Computed values

Compound & Space group & System & Method & Calculated largest E$_g$ near the Fermi energy [eV] & Calculated energy of the lowest unoccupied state relative to the highest occupied state [eV] & net μ$_{spin}$ per cell [μB] & Maximum local spin moment [μB] & expt. \\
\hline
chalcopyrite ZnSnAs2 & I-42d & Mn substituting for Zn, 1 in 8 & HSE06 & 0.599 & 0.599 & 5 & 4.465 & undoped ZnSnAs2 (I-42d): band gap = 0.7 eV \\